{"compound": "SnGeSi2O8", "space_group": "C2/m", "system": "neutral Si vacancy, 36-atom cell, from the pure elements", "method": "r2SCAN", "remark": "doubtful: it includes the strain energy of another functional's geometry", "E_form [eV]": 14.3}
{"compound": "thortveitite-type cadmium pyroarsenate", "system": "(110) facet, film thickness 16.7 Å", "method": "PBE0@PBE", "ionization potential (IP) [eV]": 9.0}